Calculated properties

When the reaction Ta(NMe2)5 → Ta(NMe2)4* + NMe2* (Ta(NMe2)5 = pentakis(dimethylamido)tantalum) at a full inhibitor layer of bis(dimethylamino)dimethylsilane (bound by SiMe2(NMe2)2 → SiC4H12N* + C2H6N*; 1.3 per nm²) on distorted cubic TaN(100), bare (1.54 nm² slab cell, gas phase at 10 Pa) is calculated with transition-state theory on rev-vdW-DF2//r²SCAN+rVV10 (remark: not checked against measurements; a product has no bond to the surface, and might desorb; from a constrained structure, not a true saddle; its electronic state is in doubt; the ideal slab's distortion is peculiar to this cell; the product can fall back, so it assumes a further step that takes 1 s; with estimated vibrations), the log₁₀ of the net reaction rate per surface site (s⁻¹) at 150 °C, side reactions ignored is -17.6, the log₁₀ of the net reaction rate per surface site (s⁻¹) at 250 °C, side reactions ignored is -17.6 and the log₁₀ of the net reaction rate per surface site (s⁻¹) at 350 °C, side reactions ignored is -17.5.
When the reaction Ru(tmm)(CO)3 → Ru(tmm)(CO)2* + CO (Ru(tmm)(CO)3 = tricarbonyl(trimethylenemethane)ruthenium) at a full inhibitor layer of phenylphosphonic acid (bound by PhPO3H2 + OH* → PC6H6O3* + H2O; 3.4 per nm²), less one molecule per cell, on a-SiO2 with a surface OH coverage of 4.1 per nm² (1.45 nm² slab cell, gas phase at 10 Pa) is calculated with transition-state theory on rev-vdW-DF2//r²SCAN+rVV10 (remark: not checked against measurements; a higher saddle may lie on the way; an upper limit; assumes that the by-product leaves freely; from a constrained structure, not a true saddle; one patch of a glass that a learned potential made; the constraint may raise the top; the final products' energy is unknown; the slab has a lower form; with estimated vibrations), the log₁₀ of the net reaction rate per surface site (s⁻¹) at 150 °C, side reactions ignored is -35.3, the log₁₀ of the net reaction rate per surface site (s⁻¹) at 250 °C, side reactions ignored is -28.9 and the log₁₀ of the net reaction rate per surface site (s⁻¹) at 350 °C, side reactions ignored is -24.5.
When the reaction O-[C3H9Si]* + HfCl4 → O-HfCl3* + [C3H9Si]Cl at a full inhibitor layer of (dimethylamino)trimethylsilane (bound by SiMe3(NMe2) + H* → SiC3H9* + C2H7N; 3.0 per nm²) on hydroxylated (-111) surface of monoclinic ZrO2, with 4.5 bridging OH groups per nm² (1.33 nm² slab cell, gas phase at 10 Pa) is calculated with transition-state theory on rev-vdW-DF2//r²SCAN+rVV10 (remark: not checked against measurements; from a constrained structure, not a true saddle; the top may be a constrained point on the way into the layer; with estimated vibrations), the log₁₀ of the net reaction rate per surface site (s⁻¹) at 150 °C, side reactions ignored is -11.2, the log₁₀ of the net reaction rate per surface site (s⁻¹) at 250 °C, side reactions ignored is -9.5 and the log₁₀ of the net reaction rate per surface site (s⁻¹) at 350 °C, side reactions ignored is -8.2.
When the reaction CH3S* + H2 → MeSH + H* at a full inhibitor layer of methanethiol (bound by MeSH → CH3S* + ½ H2; 8.1 per nm²) on bare W(110) surface (1.48 nm² slab cell, gas phase at 10 Pa) is calculated with transition-state theory on optB88-vdW//r²SCAN+rVV10 (remark: r2SCAN+rVV10 missed its lab check on layers' densities and losses; a higher saddle may lie on the way; the loss may only thin the layer), the log₁₀ of the net reaction rate per surface site (s⁻¹) at 150 °C, side reactions ignored is -13.7, the log₁₀ of the net reaction rate per surface site (s⁻¹) at 250 °C, side reactions ignored is -10.5, the log₁₀ of the net reaction rate per surface site (s⁻¹) at 350 °C, side reactions ignored is -8.3 and the log₁₀ of the net reaction rate per surface site (s⁻¹) at 450 °C, side reactions ignored is -6.7.
We ran transition-state theory on rev-vdW-DF2//r²SCAN+rVV10 on the reaction Hf(NMe2)4 → C8H23HfN4* + H* (by C-H scission, on the surface's metal atoms; Hf(NMe2)4 = tetrakis(dimethylamido)hafnium) on uncovered t-W2N(001), β-Mo2N prototype (1.46 nm² slab cell, gas phase at 10 Pa) (remark: this method missed its lab check on sticking probabilities; its electronic state is in doubt; the slab has a lower form) and found that its log₁₀ of the net reaction rate per surface site (s⁻¹) at 150 °C, side reactions ignored is 4.1, its log₁₀ of the net reaction rate per surface site (s⁻¹) at 250 °C, side reactions ignored is 4.1, its log₁₀ of the net reaction rate per surface site (s⁻¹) at 350 °C, side reactions ignored is 4.0 and its log₁₀ of the net reaction rate per surface site (s⁻¹) at 450 °C, side reactions ignored is 4.0.
We ran transition-state theory on rev-vdW-DF2//r²SCAN+rVV10 on the reaction C2H3O2* + H2 → AcOH + H* at a full inhibitor layer of acetic acid (bound by AcOH + OH* → C2H3O2* + H2O; 3.4 per nm²) on amorphous WO3 slab with a surface OH density of 4.1 per nm², modeling the native oxide on tungsten (1.46 nm² slab cell, gas phase at 10 Pa) (remark: r2SCAN+rVV10 missed its lab check on layers' densities and losses; from a constrained structure, not a true saddle; one patch of a glass that a learned potential made; other bonds change too; the loss may only thin the layer; the reference surface relaxed to a lower form; with estimated vibrations) and found that its log₁₀ of the net reaction rate per surface site (s⁻¹) at 150 °C, side reactions ignored is -8.2, its log₁₀ of the net reaction rate per surface site (s⁻¹) at 250 °C, side reactions ignored is -5.9, its log₁₀ of the net reaction rate per surface site (s⁻¹) at 350 °C, side reactions ignored is -4.3 and its log₁₀ of the net reaction rate per surface site (s⁻¹) at 450 °C, side reactions ignored is -3.1.
When the reaction O-[C3H9Si]* + InMe3 → O-InMe2* + [C3H9Si]Me (InMe3 = trimethylindium) at a full inhibitor layer of (dimethylamino)trimethylsilane (bound by SiMe3(NMe2) + H* → SiC3H9* + C2H7N; 2.5 per nm²), less one molecule per cell, on a-HfO2 with a surface OH coverage of 6.7 per nm² (1.19 nm² slab cell, gas phase at 10 Pa) is calculated with transition-state theory on optB88-vdW//r²SCAN+rVV10 (remark: not checked against measurements; one patch of a glass that a learned potential made; with estimated vibrations), the log₁₀ of the net reaction rate per surface site (s⁻¹) at 150 °C, side reactions ignored is -17.4, the log₁₀ of the net reaction rate per surface site (s⁻¹) at 250 °C, side reactions ignored is -14.6 and the log₁₀ of the net reaction rate per surface site (s⁻¹) at 350 °C, side reactions ignored is -12.7.
We ran transition-state theory on HSE06-D3(BJ)//r²SCAN+rVV10 on the reaction Ru(PhEt)(Et-chd) → Ru(PhEt)* + Et-chd (Ru(PhEt)(Et-chd) = (1-ethyl-1,4-cyclohexadiene)(ethylbenzene)ruthenium) on amorphous MoO3 with 4.1 OH/nm² (model of the native oxide on Mo) (1.46 nm² slab cell, gas phase at 10 Pa) (remark: r2SCAN+rVV10 missed its lab check on sticking probabilities; a lower path may exist; an upper limit; from a constrained structure, not a true saddle; its electronic state is in doubt; one patch of a glass that a learned potential made; with estimated vibrations) and found that its log₁₀ of the net reaction rate per surface site (s⁻¹) at 150 °C, side reactions ignored is 0.9, its log₁₀ of the net reaction rate per surface site (s⁻¹) at 250 °C, side reactions ignored is 3.2, its log₁₀ of the net reaction rate per surface site (s⁻¹) at 350 °C, side reactions ignored is 4.0 and its log₁₀ of the net reaction rate per surface site (s⁻¹) at 450 °C, side reactions ignored is 4.0.